- Ca₆SnPbO₂ (space group Fm-3m, no. 225): DFT-PBE energy of mixing from Ca3PbO and Ca3SnO in the Pm-3m structure 0.320 meV/atom